Computed values

| crystal | symmetry | system | functional | remark | result |
|---|---|---|---|---|---|
| orthorhombic HfPdGe | Pnma | (210) facet | r2SCAN meta-GGA | - | work function 4.39 eV |
| SrCu2Sb2 | I4/mmm | - | r2SCAN meta-GGA | - | formation energy -0.45 eV per atom |
| LiHf2N3 | Immm | - | HSE06 hybrid DFT | - | calculated band gap 1.61 eV |
| trigonal Ti8Al4CN3 | P-3m1 | (0001) facet | r2SCAN meta-GGA | - | surface energy 2.28 J/m² |
| rhombohedral Y6VO12 | R-3 | - | r2SCAN meta-GGA | - | largest atomic moment 0.16 μB; magnetisation 0.05 T; size of the spin polarisation at Fermi level 100 %; lead of parallel spins over the best other order 13 meV per magnetic atom |
| hexagonal PrRhIn | P-62m | - | r2SCAN meta-GGA | - | volume 22.8 Å³ per atom |
| cubic Ti2MoIn | Fm-3m | (111) facet | r2SCAN meta-GGA | - | surface energy 2.17 J/m² |
| tetragonal Pt3Cd2 | P4/m | (121) facet | r2SCAN meta-GGA | - | work function 4.84 eV |
| rhombohedral TbBiSe3 | R3m | - | r2SCAN+D4 | - | density 6.94 g/cm³; energy above competing phases 38 meV/atom |
| tetragonal Mg16Co15SnGe16 | I-42m | - | r2SCAN meta-GGA | the magnetic order is undecided | net magnetic moment 0.00 μB per atom |
| orthorhombic ScNi4Al | Cmmm | - | r2SCAN meta-GGA | - | formation energy -0.47 eV per atom |
| Sr2RuNbO6 | P21/c | neutral O vacancy, O-rich | r2SCAN meta-GGA | - | formation energy 4.83 eV |